First-principles data

Compound & Symmetry & Case & Method & Remark & Result \\
\hline
the aqueous cleavage of the Si-N bond of Si(NH2)2F-N(SiH3)2 (a cluster model of silicon nitride) by H3PO4 & - & 3 further explicit waters, etchant at 1 mol/L, associative path & ωB97M-V/C-PCM//B3LYP-D4 & this method missed its lab check & complexation free energy at 25 °C (reactant complex minus separated reactants) 17.0 kJ/mol; first transition-state free energy referenced to the reactants at infinite separation (silicon–oxygen bond formation, 25 °C) 26.3 kJ/mol; G(first intermediate, adduct) − G(separated reactants) at 25 °C -8.6 kJ/mol; Gibbs free energy of TS2 (2 H transfers) relative to the separated reactants at 25 °C 18.1 kJ/mol; relative Gibbs energy of the adduct INT2 (25 °C, separated reactants as zero) -30.8 kJ/mol; TS3 free energy referenced to the free reactants (Si-O bond making, 25 °C) -26.4 kJ/mol \\
disordered RuO2 layer on Ru(0001), with 3.8 OH per nm² (a model of ruthenium's native oxide) versus amorphous SiO2 with 4.1 OH per nm² & - & initial uptake of HfCl4 after the inhibitor acetylacetone (enol) (100 Pa; a layer with a one-molecule gap in each cell wherever it stays), p$_{precursor}$ = 10 Pa & transition-state theory on optB88-vdW//r2SCAN+rVV10 (no better than guessing on published processes) & r2SCAN+rVV10 missed its lab check on sticking probabilities; first steps on ideal surfaces, not a film's selectivity; one patch of a glass that a learned potential made; the slab has a lower form; this approach missed its lab check on selectivity; uptake on oxidised Ru is rough & log₁₀ of the uptake selectivity ratio, oxidized Ru over SiO$_2$, at 150 °C 0.0; log₁₀ of the uptake selectivity ratio, oxidized Ru over SiO$_2$, at 250 °C 0.0; log₁₀ of the uptake selectivity ratio, oxidized Ru over SiO$_2$, at 350 °C 0.1 \\
amorphous-phase InGaZnO$_4$ & - & O atom (bonded to 2 In and 2 Zn; 3.11 Å from the defect) at an O vacancy holding one H (charge -1; as H on metal; the missing O was bonded to 1 In and 2 Zn; nearest metals Zn at 1.9 Å, In at 2.2 Å, Zn at 2.4 Å, Ga at 3.0 Å and Zn at 3.5 Å) & r2SCAN & not checked against measurements; a learned potential made the glass; metals trap two of the electrons, and in HSE06 such forms are almost never as stable as charge +1; without the cell's charged background, about 0.2 eV higher per unit of positive charge; with the core hole its sign may differ & initial-state contribution to the O 1s binding energy shift from the average over O atoms in the defect-free film -0.36 eV; initial-state ΔBE(O 1s) vs. the same atom without the defect -0.08 eV \\
BaMg$_2$ & P6$_3$/mmc & after r2SCAN structural relaxation & r2SCAN + Boltzmann transport with a constant mean free path & not checked against measurements & orbital MR (B ⊥ I, Bλ = 100 T nm, three-axis average) 3.0 %; orbital MR (B ⊥ I, Bλ = 1000 T nm, three-axis average) 76 %; relative resistivity change from orbital motion in a longitudinal magnetic field, averaged over three axes at Bℓ = 100 T nm 1.2 %; relative resistivity change from orbital motion in a longitudinal magnetic field, averaged over three axes at Bℓ = 1000 T nm 17 % \\
ligand-exchange pathway from HfF$_4$ + Al(CH$_3$)$_3$ to Hf(CH$_3$)F$_3$ + Al(CH$_3$)$_2$F in the gas phase & - & - & ωB97X-D3(BJ) & - & Hf–F bond distance (reacting bond, first reactant) 1.90 Å; Mayer bond order of the reacting Hf-F bond in the first reactant 0.98; q$_{Hirshfeld}$(Hf) in the first reactant 1.07 e; second reactant's reacting Al–C bond length 1.96 Å; Mayer bond order (MBO) of the reactive Al–C bond in the second reactant 1.05; Hirshfeld (stockholder) charge of aluminum in the second reactant 0.59 e \\
clean m-HfO$_2$($\bar{1}$11) & - & Si atom (in Cl4Si2; bonded to 2 Cl and Si, and to O of the surface; one of 2 alike) of reacted Si2Cl6 (split into Cl4Si2 (on Hf and O) and 2 × Cl (on Hf)), adsorption density 0.76 nm⁻² & PBEsol ΔSCF on r2SCAN+rVV10 geometries & its lab check passed, but had no case like this; other products may be lower & binding energy E$_b$ of the silicon 2p3/2 level with respect to the vacuum level of the surface without adsorbates (calibrated to one measured line) 107.87 eV \\
C-type La$_2$O$_3$ & - & silicon at the lanthanum position (Si$_{La}$), Wyckoff position 24d, 6 O neighbors, mean distance 2.45 Å, chemical potentials referenced to the elemental phases (Δμ$_i$ = 0) & r2SCAN with HSE06 band edges & not checked against measurements & formation energy (E$_F$ = E$_g$/2) 2.56 eV; thermodynamically stable charge state at E$_F$ = E$_{VBM}$ + E$_g$/2 1 e \\
substitutional H on an O site in amorphous indium zinc oxide (In/Zn = 5/1) & - & site average & DD-PBE0 & a learned potential made the glass; not checked against measurements; in r2SCAN it would probably ionise first at some sites & smallest single-jump barrier for metal-bonded H to form a hydroxyl group, charge state +1 1.16 eV \\
PtAl$_2$ & Fm$\bar{3}$m & fluorite structure, (001)[100] shear, other stress components relaxed & r2SCAN & - & shear-induced dilatation at 1.4% shear strain 0.0 %; shear-induced dilatation at 3.5% shear strain 0.0 %; shear-induced dilatation at 7% shear strain -0.1 %; shear-induced dilatation at 8.8% shear strain -0.2 % \\
gas-phase reaction Rh(allyl)(chd) → Rh(allyl) + chd & - & chd: 1,3-cyclohexadiene & ωB97M(2)//PBE0-D3(BJ) & not checked against measurements & bond dissociation enthalpy at 298 K 265.8 kJ/mol \\
surface reaction SiH$_3$OCH(CH$_2$N(CH$_3$)$_2$)(CH$_3$)(ads) → dmap(ads) + SiH$_3$(ads) on δ-Ni$_2$Si(100) (Ni termination, b < a < c) & - & dmap: 1-dimethylamino-2-propoxide & RPBE//rev-vdW-DF2 & it probably has a faster way to split & activation energy (E$_a$) relative to the adsorbed reactant state 1.78 eV; E$_{TS}$ − E(gas-phase reactant) 0.30 eV \\
gaseous CHF3 & - & name: trifluoromethane & r2SCAN-D4//ωB97X-D3(BJ) & this method's mean absolute error is over its lab check's limit & vertical ionization potential 13.99 eV \\